Calculated properties

With DFT (r2SCAN), we obtain for Bi₄Ba₅ (#64) (under 2 GPa pressure) a volume of 40.8 Å³/atom.
With DFT (r2SCAN), we obtain for Ca4Al2Ge2AsP (Pm) (on the lattice of Sr4Al2Ge2AsP) (remark: doubtful) an extinction coefficient at 589 nm of 1.384.
With DFT (PBEsol), we obtain for FeRu6Sb (P4/mmm) (on the lattice of FeNi6Sb) a mean distance to the nearest neighbour of 2.475 Å and a mean distance from the Ru site to its 12 nearest neighbours of 2.538 Å.
Calculations on CdAgCuGeSe₂Te₂ (#1) with PET-MAD-S 1.6 (machine-learned potential) yield a bulk modulus of 49 GPa.
Calculations on Ni₃CuV₄ (#42) (biaxially strained by +1.5% in the (001) plane) with PET-OMAD-S (machine-learned potential) yield a volume of 11.8 Å³/atom.
With SCAN, we obtain for MgSiS3 (C2/c) (remark: doubtful: it includes the strain energy of another functional's geometry) a formation energy of -1.09 eV/atom.
With DFT (r2SCAN), we obtain for Pd6SbTe2 (I4mm) (+1% biaxial strain in the (001) plane, other dimensions held) a mean distance to the nearest neighbour of 2.710 Å, a shortest distance from Sb to its first shell of neighbours of 2.805 Å and a longest distance from Sb to its first shell of neighbours of 2.946 Å.
With SCAN, we obtain for Sc3Te4 (C2/m) (remark: doubtful: it includes the strain energy of another functional's geometry) a formation energy of -1.38 eV/atom.
Calculations on Ni₂Mo₃W₃ (#99) (strained +3% in shear between [001] and [110]) with EAM (force field) yield an energy relative to the unstrained cell of 3.185 meV/atom and a shear stress of 2.159 GPa.
Calculations on CoRu₃ (#25) with DFT (r2SCAN) yield a density of states within about 0.2 eV of the Fermi level of 0.959 states/eV per atom, a mean Fermi velocity of 3.972 10⁵ m/s, a spin polarisation near the Fermi level of -1.43 % and a largest spin moment on one atom of 1.397 μB.
Calculations on V₂Se₃ (#12) (-1.6% strain applied along the [010] axis) with r2SCAN+D3(BJ) yield a volume of 19.2 Å³/atom.
With GLLB-SC, we obtain for CaSnO3 (R-3) a calculated smallest direct gap of 6.188 eV.